First-principles data

ruthenium (space group P6_3/mmc), jump of one solute Rh atom into a neighboring Ru vacancy, jump vector (0.33, 0.67, 0.5) in fractional coordinates, jump length 2.64 Å
functional: LAK + a wind-force scattering model
remark: the same calculation in r2SCAN missed its lab check; its sign is often wrong in transition metals
electron-wind coefficient K = Z*_wind ρ for current along the jump (negative for a push along the electron flow): 56 micro-ohm cm

tantalum (space group Im-3m), jump of one solute Ga atom into a neighboring Ta vacancy, jump vector (0.5, 0.5, 0.5) in fractional coordinates, jump length 2.86 Å
functional: LAK + a wind-force scattering model
remark: the same calculation in r2SCAN missed its lab check; its sign is often wrong in transition metals
electron-wind coefficient K = Z*_wind ρ for current along the jump (negative for a push along the electron flow): 67 micro-ohm cm

niobium disilicide (space group P6_222), jump of one host Nb atom into a neighboring Nb vacancy, jump vector (0.5, 0, -0.33) in fractional coordinates, jump length 3.25 Å
functional: r²SCAN + a wind-force scattering model
remark: this method missed its lab check; its sign is often wrong in transition metals
electron-wind coefficient K = Z*_wind ρ for current along the jump (negative for a push along the electron flow): -355 micro-ohm cm
electron-wind coefficient K = Z*_wind ρ for current along c (negative for a push along the electron flow): -488 micro-ohm cm
electron wind force coefficient K, ρZ*_wind, for I ⊥ c axis (negative if the atom is driven along the electron flow): -244 micro-ohm cm

copper (space group Fm-3m), jump of one solute Sb atom into a neighboring Cu vacancy, jump vector (0, 0.5, 0.5) in fractional coordinates, jump length 2.53 Å
functional: r²SCAN + a wind-force scattering model
remark: this method missed its lab check
electron-wind coefficient K = Z*_wind ρ for current along the jump (negative for a push along the electron flow): -340 micro-ohm cm

Al (space group Fm-3m), jump of one solute W atom into a neighboring Al vacancy, 2.83 Å jump with fractional vector 0, 0.5, 0.5
functional: r²SCAN + a wind-force scattering model
remark: this method missed its lab check
electron-wind coefficient K = Z*_wind ρ for current along the jump (negative for a push along the electron flow): -1515 micro-ohm cm

Ni5Al3 (space group Cmmm), jump of one host Ni atom into a neighboring Ni vacancy, 2.64 Å jump with fractional vector 0.03, -0.25, 0.5, from the 4e Ni site to the 4h Ni site, with the a axis shorter than b
functional: LAK + a wind-force scattering model
remark: the same calculation in r2SCAN missed its lab check; its sign is often wrong in transition metals
electron-wind coefficient K = Z*_wind ρ for current along the jump (negative for a push along the electron flow): -55 micro-ohm cm

Ir (space group Fm-3m), jump of one solute Mo atom into a neighboring Ir vacancy, 2.72 Å jump with fractional vector 0, 0.5, 0.5
functional: PBEsol + a wind-force scattering model
remark: the same calculation in r2SCAN missed its lab check; not relaxed in its magnetic state; its sign is often wrong in transition metals
electron-wind coefficient K = Z*_wind ρ for current along the jump (negative for a push along the electron flow): 186 micro-ohm cm

platinum dialuminide (space group Fm-3m), jump of one host Pt atom into a neighboring Pt vacancy, jump vector (0, 0.5, 0.5) in fractional coordinates, jump length 4.18 Å
functional: RPBE + a wind-force scattering model
remark: the same calculation in r2SCAN missed its lab check; its sign is often wrong in transition metals; the jump passes through an intermediate minimum
electron-wind coefficient K = Z*_wind ρ for current along the jump (negative for a push along the electron flow): -326 micro-ohm cm

dihafnium silicide (space group I4/mcm), jump of one host Hf atom into a neighboring Hf vacancy, jump vector (-0.31, 0, -0.5) in fractional coordinates, jump length 3.3 Å
functional: RPBE + a wind-force scattering model
remark: the same calculation in r2SCAN missed its lab check; its sign is often wrong in transition metals
electron-wind coefficient K = Z*_wind ρ for current along the jump (negative for a push along the electron flow): -85 micro-ohm cm

Pt2Al3 (space group P-3m1), jump of one host Pt atom into a neighboring Pt vacancy, jump vector (0.33, 0.67, -0.33) in fractional coordinates, jump length 2.98 Å
functional: r²SCAN + a wind-force scattering model
remark: this method missed its lab check; its sign is often wrong in transition metals
electron-wind coefficient K = Z*_wind ρ for current along the jump (negative for a push along the electron flow): -458 micro-ohm cm
electron-wind coefficient K = Z*_wind ρ for current along c (negative for a push along the electron flow): -596 micro-ohm cm
electron wind force coefficient K, ρZ*_wind, for I ⊥ c axis (negative if the atom is driven along the electron flow): -389 micro-ohm cm

W (space group Im-3m), jump of one solute Pd atom into a neighboring W vacancy, 2.74 Å jump with fractional vector 0.5, 0.5, 0.5
functional: r²SCAN + a wind-force scattering model
remark: this method missed its lab check; its sign is often wrong in transition metals
electron-wind coefficient K = Z*_wind ρ for current along the jump (negative for a push along the electron flow): -258 micro-ohm cm

molybdenum (space group Im-3m), jump of one solute Ni atom into a neighboring Mo vacancy, jump vector (0.5, 0.5, 0.5) in fractional coordinates, jump length 2.73 Å
functional: LAK + a wind-force scattering model
remark: the same calculation in r2SCAN missed its lab check; its sign is often wrong in transition metals
electron-wind coefficient K = Z*_wind ρ for current along the jump (negative for a push along the electron flow): -157 micro-ohm cm